First-principles data

Calculations on MgScMoO$_{4}$ (No. 74) with mTASK yield a DOS within ~0.4 eV of E$_{F}$ of 0.346 states/eV per atom. Calculations on Ni substituting for Cu (next to 4 Al and 8 Cu) in Cu5Al4 (I4/mmm) (1 in 15) with r2SCAN+rVV10 yield a DOS within ~0.4 eV of E$_{F}$ of 0.248 states/eV per atom. With r²SCAN, we obtain for an atomically thin sheet of PdNb$_{2}$S$_{2}$Se$_{4}$ (No. 12) (2 layers) a DOS within ~0.2 eV of E$_{F}$ of 0.156 states/eV per atom. With optB86b-vdW+SOC, we obtain for the (100) surface of UCuSb2 (P4/nmm) (4.3 Å film) (remark: doubtful: it includes the strain energy of another functional's geometry) a surface formation energy of 1.02 J m-2. With HSE06, we obtain for rhenium replacing niobium (ReNb) in Nb$_{3}$In (No. 223) (1 in 24) a DOS within ~0.4 eV of E$_{F}$ of 0.991 states/eV per atom. Calculations on a thin film exposing the (100) face of Ta$_{2}$NbAl$_{2}$ (about 14 Å thick (on the ordered crystal's own axes), with In for the outermost Al) with r²SCAN yield a DOS within ~0.2 eV of E$_{F}$ of 0.525 states/eV per atom. With GGA-PBEsol, we obtain for LaYO3 (P6/mmm) a heat of formation of -3.30 eV per atom. Calculations on neutral interstitial aluminum ($\mathrm{Al_{i}}$) in ScPtAl (No. 62) (24-atom cell) with HSE06 yield a DOS within ~0.4 eV of E$_{F}$ of 0.385 states/eV per atom.